First-principles data

rev-vdW-DF2//r2SCAN+rVV10 run on Si(110) surface with its remaining dangling bonds terminated by H, reaction PH2C(CH3)3(g) → PHC(CH3)3* + H* (dissociative adsorption) at two bonded surface atoms (bare Si and bare Si), surface supercell of 1.25 nm² (remark: not checked against measurements) finished: adsorption energy prior to reaction, negative for binding = -1.40 eV, E(product) − E(separated reactants) = -1.97 eV
HSE06-D3(BJ)//r2SCAN+rVV10 run on low-cristobalite SiO₂(101) carrying 4.9 single silanol (≡Si–OH) sites per nm², etch step (*O)2TiF2 + HF(g) → (*O)TiF3 + *OH (HF breaking the Ti-O back bond; once the site has reacted with 1 HF; Ti in place of the reacting Si atom; the site also has a dative bond to *OH), in-plane cell area of 1.63 nm² (remark: not checked against measurements) finished: pre-reaction adsorption energy (negative = favorable) = -0.67 eV, energy change on forming the product from the separated reactants = -0.34 eV